At the DFT-PBEsol level, Na$_{4}$Al$_{3}$Si$_{3}$O$_{12}$(O$_{2}$) (No. 5) (remark: the magnetic order is undecided) shows a largest local moment of 0.30 μ_B and a μ_0M_s of 0.03 T.
According to r2SCAN+rVV10, FeAsTe (No. 14) has a largest local moment of 0.86 μ_B, a μ_0M_s of 0.00 T, an abs(P(E$_{F}$)) of 0.0 % and a FM stabilisation energy against the most favourable competing order of -29 meV per magnetic atom.
At the DFT-r2SCAN level, Mg2TcO4 (Imm2) shows a largest local moment of 1.39 μ_B, a μ_0M_s of 0.00 T and a FM stabilisation energy against the most favourable competing order of -106 meV per magnetic atom.
According to r2SCAN+U, Cr$_{3}$NbO$_{8}$ (No. 3) has a largest local moment of 2.25 μ_B, a μ_0M_s of 0.68 T, an abs(P(E$_{F}$)) of 100 % and a FM stabilisation energy against the most favourable competing order of 10 meV per magnetic atom.
According to r2SCAN+U, Sc3V2F15 (Pm) has a largest local moment of 1.54 μ_B, a μ_0M_s of 0.00 T and a FM stabilisation energy against the most favourable competing order of -8.1 meV per magnetic atom.
At the DFT-r2SCAN level, ScCoC (No. 131) shows a largest local moment of 1.24 μ_B, a μ_0M_s of 0.00 T, an abs(P(E$_{F}$)) of 0.0 % and a FM stabilisation energy against the most favourable competing order of -46 meV per magnetic atom.
At the r2SCAN+U level, MnFe2TcO6 (Pc) shows a largest local moment of 4.02 μ_B.
According to DFT-r2SCAN, TiMnAl (No. 38) (remark: the magnetic order is undecided) has a largest local moment of 3.05 μ_B, a μ_0M_s of 0.16 T and an abs(P(E$_{F}$)) of 5 %.
At the DFT-r2SCAN level, Mn$_{2}$Fe$_{2}$Ir$_{4}$B (No. 123) shows a largest local moment of 3.25 μ_B, a μ_0M_s of 0.00 T, an abs(P(E$_{F}$)) of 0.0 % and a FM stabilisation energy against the most favourable competing order of -93 meV per magnetic atom.
According to DFT-r2SCAN, LaCrSe$_{3}$ (No. 62) has a largest local moment of 2.93 μ_B, a μ_0M_s of 0.30 T and a FM stabilisation energy against the most favourable competing order of 7.1 meV per magnetic atom.
According to r2SCAN+U, Co3Mn4O8 (R-3m) has a largest local moment of 4.22 μ_B, a μ_0M_s of 0.36 T and a FM stabilisation energy against the most favourable competing order of -62 meV per magnetic atom.
According to DFT-r2SCAN, CsCrO2 (I-42d) has a largest local moment of 2.34 μ_B, a μ_0M_s of 0.48 T and a FM stabilisation energy against the most favourable competing order of 45 meV per magnetic atom.
According to DFT-r2SCAN, BaMnRuAs2 (P4/mmm) has a largest local moment of 3.93 μ_B, a μ_0M_s of 0.00 T, an abs(P(E$_{F}$)) of 0.0 % and a FM stabilisation energy against the most favourable competing order of -434 meV per magnetic atom.
According to r2SCAN+U, Ba$_{3}$Fe$_{4}$MoO$_{12}$ (No. 5) has a largest local moment of 3.65 μ_B, a μ_0M_s of 0.00 T and a FM stabilisation energy against the most favourable competing order of -316 meV per magnetic atom.
According to DFT-r2SCAN, Na8Fe3S8 (C2) has a largest local moment of 3.45 μ_B and a μ_0M_s of 0.11 T.
At the DFT-r2SCAN level, Cs2RbCrO4 (P21) (remark: the magnetic order is undecided) shows a largest local moment of 0.75 μ_B, a μ_0M_s of 0.07 T and a FM stabilisation energy against the most favourable competing order of 0.0 meV per magnetic atom.